Simulation summary

Crystal, Symmetry, Case, Functional, Remark, Result, expt.
beta-wolfram(110) surface, -, terminated by half a layer of W over W, r2SCAN, -, work function 4.63 eV, "W (Im-3m): work function = 5.25 eV ((110) face, clean surface before Cs exposure)"
Sc₈CN₃(0001) surface, #166, terminated by 4 Sc over CN₃, r2SCAN, -, surface energy 1.44 J/m2, -
Ba₆Ga₂O(101̄) surface, #14, terminated by Ba over Ba and Ba, r2SCAN, -, tensile surface stress averaged over directions 0.8 N/m, -
sodium aluminum tetrafluoride (NaAlF₄), #63, "(001) surface plane, terminated by half a layer of F over NaAlF", r2SCAN, -, surface energy 0.71 J/m2, -
Zn₄P₆N₁₂S(211) surface, #217, "terminated by half a layer of N over 2 P, from the bulk band edges", r2SCAN, -, electron affinity 2.23 eV, -
ordered Hf₀.₅Zr₀.₅O₂, #7, "W substitutional on Hf complexed with a vacant Hf site (WHf–VHf), alloy with ordered site occupancy", r2SCAN, W_Hf–v_Hf can rearrange into a lower defect; v_Hf can rearrange into a lower defect; a level of W_Hf–v_Hf may be missing, binding energy (positive if they attract) (W_Hf(+2) + v_Hf(-4) → W_Hf–v_Hf(-2)) 1.62 eV; binding energy (positive if they attract) (W_Hf(+1) + v_Hf(-4) → W_Hf–v_Hf(-3)) 0.84 eV, -
ZnSb2O4, P42/mbc, "neutral O vacancy, site 8g at 0.18 0.68 0.25, O-rich", r2SCAN, -, unrelaxed formation energy 4.11 eV; change of net moment 0.0 μB, -
ferroelectric orthorhombic zirconium oxide, -, Sc substitutional on Zr (ScZr), HSE06, -, transition level above valence band (+1/-1) 1.07 eV; transition level below conduction band (+1/-1) 4.43 eV, -
CsPrS₂, #166, Cs self-interstitial (Csᵢ), r²SCAN+rVV10 with HSE06 band edges, 4f levels left out, transition level above valence band (+1/0) 2.96 eV; transition level below conduction band (+1/0) 0.04 eV, -
CsUO₂(SeO₃)Cl(011) surface, #14, "terminated by Cl over O, from the bulk band edges", HSE06, -, electron affinity 3.99 eV, -
Ga2SiS, I-42d, interstitial Si, HSE06, further charges may be stable, transition level above valence band (+2/+1) 0.65 eV; transition level below conduction band (+2/+1) 1.47 eV; transition level above valence band (+1/0) 1.03 eV; transition level below conduction band (+1/0) 1.09 eV; transition level above valence band (0/-2) 1.49 eV; transition level below conduction band (0/-2) 0.63 eV, -
1:2 ordered perovskite barium magnesium niobium oxide, -, "vacant Mg site (VMg), optimal growth conditions for forming the defect", r²SCAN with HSE06 band edges, -, formation energy with Fermi level in mid gap 1.32 eV, -
beta-tellurium(IV) oxide(001) surface, #61, "terminated by half a layer of Te over half a layer of O, half a layer of O, half a layer of Te and Te", r²SCAN+rVV10, -, empty surface states below conduction bottom 0.40 eV; tensile surface stress averaged over directions 0.0 N/m, -
manganese(II) hexafluoroarsenate (Mn(AsF₆)₂), #2, -, r²SCAN+U+rVV10, -, exfoliation energy 14.8 meV/Å²; exfoliation energy 23 meV/atom; layer ionisation energy 9.46 eV; layer electron affinity 5.09 eV; layer thickness between outermost nuclei 6.96 Å, -
FeVMoO₇(101) surface, #2, "terminated by O (out of FeO₂) over Mo, 2 O, O, FeO (out of FeO₂) and 2 O, from the bulk band edges", HSE06, -, electron affinity 5.89 eV, -
wurtsalt ZnZrN2, P3m1, "N vacancy, site 1c at 2/3 1/3 0.19, in equilibrium with the phases into which the crystal would decompose", r²SCAN with HSE06 band edges, further charges may be stable, formation energy with Fermi level in mid gap 1.80 eV, -